DFT results

Q: What does GGA-PBEsol give for Zn3InAlSe6 (space group R3)?
A: The mean electron effective mass is 0.13 m_e.